SevenNet-l3i5 (machine-learned potential) predicts that monoclinic MoPdSe4 (No. 14) has a volume of 20 Å³/atom.
LAK gives cubic CdTaTi2 (No. 225) a density of states within about 0.2 eV of the Fermi level of 1.296 states/eV per atom and a mean Fermi velocity of 2.742 10⁵ m/s.
PBEsol predicts that tetragonal Li2MgS4Sn (No. 121) has a shear modulus (Hill average) of 15.85 GPa, a Young's modulus (Hill average) of 42.06 GPa, an elastic constant C11 of 55.85 GPa, an elastic constant C12 of 40.53 GPa, an elastic constant C13 of 32.14 GPa and an elastic constant C33 of 47.36 GPa.
MS-PBEl predicts that tetragonal Fe2PbS4 (No. 87) has a net moment of 0.0 μB/atom.
r2SCAN0 gives orthorhombic Lu2S2Te (No. 71) a calculated smallest direct gap of 3.876 eV.
optPBE-vdW gives tetragonal AgCuGe2Sr (No. 119) a density of states within about 0.2 eV of the Fermi level of 0.331 states/eV per atom.
rev-vdW-DF2 predicts that tetragonal PtRh2Ti3 (No. 123) has an energy of formation of -0.8 eV/atom.
TASK predicts that Cd4SeTe3 (R-3m) has a calculated band gap of 0.0 eV.
r2SCAN gives BaAlGaB2O7 (R3) an energy of formation of -2.8 eV/atom.
HSE06 predicts that Ag2ZnPbS4 (I-4) (-0.5% biaxial strain in the (001) plane) has a volume of 24 Å³/atom.
PET-OMAD-S (machine-learned potential) gives orthorhombic IrNbZr2 (No. 40) a bulk modulus of 155 GPa.
PBEsol predicts that orthorhombic Cs2PdSe2 (No. 71) (remark: doubtful) has a mean electron mass of 0.94 m_e.